DFT results

[ωB97M-V/SMD//B3LYP-D4] Ga–P oxidation by H2O2(aq) in GaP modeled as the GaCl2(H2O)-PH2 cluster, 3 extra explicit H2O, [etchant] = 1 M, multistep oxidation pathway (remark: this method missed its lab check; B3LYP-D4 and ωB97M-V disagree, so the saddle may be misplaced; probably too high, as this functional overestimates saddles with a long O-O bond; the metal has fewer neighbors than in many solids, so may react far more easily than its film; the metal may hold too few waters; ωB97M-V's barriers on metals are below measured ones): gas-phase electronic contribution to the activation free energy at 25 °C = -35.7 kJ mol⁻¹, solvation contribution to the Gibbs free energy of activation (implicit solvent, 25 °C) = 89.8 kJ mol⁻¹, ΔZPE term of the free-energy barrier ΔG‡ at 25 °C = 0.1 kJ mol⁻¹, thermal contribution to the activation enthalpy (excluding zero-point energy) at 25 °C = -1.3 kJ mol⁻¹, -TΔS term in the Gibbs free energy barrier at 25 °C = 56.1 kJ mol⁻¹
[r2SCAN+rVV10] wurtzite ZnO containing 41.7 at.% calcium relative to total cations, no applied stress, one SQS realization with cell contents Zn28Ca20O48: average volume per cation = 27.07 Å3, ratio of the c to the a lattice parameter = 1.443, u_avg (wurtzite internal parameter) = 0.4183
[CCSD(T)//ωB97X-D3(BJ)] SF3⁻ + Br dissociation channel of electron attachment to an isolated SF3Br molecule (remark: not checked against measurements): 0 K thermochemical limit for the reaction = -1.21 eV
[HSE06 on r2SCAN+rVV10 geometries] layered hexagonal (held flat) AlN with Mg on 16.7% of the cation sites and Ta on 8.33% of the cation sites, clamped to the wurtzite phase's (0001) plane at +1% biaxial strain, one quasi-random Al36Mg8Ta4N48 cell (remark: not checked against measurements): valence band maximum relative to that of the wurtzite film, aligned at the anions = 0.99 eV, CBM relative to the wurtzite film's CBM (anion-aligned) = -0.77 eV
[CCSD(T)//ωB97X-D3(BJ)] SiH2Br⁻ + Br dissociation channel of electron attachment to an isolated SiH2Br2 molecule (remark: not checked against measurements): 0 K thermochemical limit for the reaction = 1.89 eV
[optB88-vdW//rev-vdW-DF2] TiCl4 on the Si-terminated TiSi2(111) slab (Strukturbericht C54, initial Ti adatom density 17.6 per nm²), lateral cell area: 1.36 nm² (remark: the same calculation in rev-vdW-DF2 missed its lab check on clean surfaces; it may split as it lands): binding energy to the surface (negative if bound) = -5.92 eV, change in adsorption energy relative to the clean surface (positive = weaker binding) = -5.13 eV
[PBEsol ΔSCF on HSE06 geometries] non-crystalline HfO2 layer over a non-crystalline InGaZn4O7 underlayer, Hf atom (bonded to 5 O at 1.96 to 2.24 Å; 2.1 Å from the defect's centre; 0.6 Å into the amorphous HfO2 from the interface) at an O vacancy with added NH (charge +4; 0.4 Å into the amorphous InGaZn4O7 from the interface) in a stack (remark: atoms' shifts narrowly missed their lab check; one small model of the interface; includes a wider rearrangement of the stack; atoms move off their sites; the passivant doesn't stay bonded at the defect; the frozen core made Hf's shifts 21% too large in test molecules): Hf 4f core-level shift relative to the same atom in the defect-free structure = 0.32 eV, initial-state component of the Hf 4f CLS vs. the same atom in the defect-free cell = 0.31 eV, ΔEB^final(Hf 4f), screening term only, vs. the same atom without the defect = 0.01 eV
[scalar-relativistic r2SCAN] pair of neutral As and Te atoms in vacuum, ΔE = E_pair − ΣE_atom, lowest electronic state identified (remark: not checked against measurements): interatomic potential at 0.8 Å = 511.0 eV, interatomic potential at 0.9 Å = 312.7 eV, interatomic potential at 1 Å = 195.8 eV, interatomic potential at 1.1 Å = 126.1 eV, interatomic potential at 1.2 Å = 82.83 eV, interatomic potential at 1.3 Å = 54.73 eV
[B2GP-PLYP-D3(BJ)//ωB97X-D3(BJ)] gas-phase dissociative electron attachment e⁻ + GeCl3(acac) → GeCl3 + acac⁻, acac: acetylacetonato (remark: not checked against measurements): 0 K thermochemical limit for the reaction = 0.34 eV
[r2SCAN-D4//PBE0-D3(BJ)] gas-phase reaction Ir(EtCp)(cod) + H2O → Ir(OH)(cod) + EtCpH, cod: 1,5-cyclooctadiene (remark: not checked against measurements): ΔH_rxn at 298 K = 188.9 kJ mol⁻¹
[CCSD(T)//ωB97X-D3(BJ)] the gas-phase dissociation BCl2(OiPr) → BCl2 + OiPr (remark: not checked against measurements): D_0 = 5.96 eV
[r²SCAN] a-InGaZnO4 model prepared by cooling at 3 K/ps, O atom (bonded to 1 Ga and 3 Zn; 3.44 Å from the defect) at an O vacancy (charge 0; the missing O was bonded to 2 In and 1 Zn; nearest metals In at 1.8 Å, In at 1.9 Å, Zn at 2.0 Å, Ga at 3.0 Å and Zn at 3.4 Å) (remark: not checked against measurements; a learned potential made the glass; with the core hole its sign may differ): initial-state O 1s binding energy relative to the average for oxygen in the defect-free film = 0.57 eV, initial-state O 1s core-level binding energy shift relative to the same atom in the defect-free structure = -0.14 eV
[DD-PBE0 on HSE06 geometries] alpha-Al2O3 [R-3c], Si on Al's site next to a vacancy of O, charge -2, spin 1/2, about C1 symmetry, nucleus: Al with 5 O at 1.88 to 2.06 Å, 2.29 Å from the atom with the most spin: ²⁷Al CQ = -18.8 MHz, spin-up minus spin-down electron count in the atom's Voronoi cell = 0.035 electrons
[r2SCAN on HSE06 geometries] beta-silicon nitride, magnesium atom occupying a silicon lattice site, charge -1, spin 1/2, about Cs symmetry, nucleus: N with 3 Si at 1.74 to 1.77 Å, 2.85 Å from the atom with the most spin, mean of 2 alike (remark: in a test radical the isotropic part was over 25% off the all-electron value): ¹⁴N isotropic hyperfine coupling constant = 7.43 MHz, nitrogen-14 anisotropic hyperfine parameter (A∥ − a)/2 = 5.17 MHz
[r2SCAN-D4//ωB97X-D3(BJ)] reactant complex of the gas-phase protolysis Cu(acac)2 + HCOOH → Cu(HCOO)(acac) + Hacac, doublet; Hacac: acetylacetone (enol), acac: acetylacetonate (remark: not checked against measurements): enthalpy minus the summed enthalpies of the isolated reactants, all at 298 K = -53.8 kJ mol⁻¹
[scalar-relativistic r2SCAN] pair of neutral V and Fe atoms in vacuum, spin-polarized (unrestricted), lowest state found: ⟨S**2⟩ at r = 1.1 Å = 0.76, ⟨S**2⟩ at r = 1.2 Å = 0.76, ⟨S**2⟩ at r = 1.3 Å = 0.77, ⟨S**2⟩ at r = 1.4 Å = 0.90, ⟨S**2⟩ at r = 1.5 Å = 0.98, ⟨S**2⟩ at r = 1.6 Å = 1.59